crystal; case; theory; remark; highest Γ-point phonon frequency [cm^-1]
SnSb2Te4; 2D sheet, isotropic in-plane strain of +1.6%; DFT (PBE); without LO-TO splitting; 156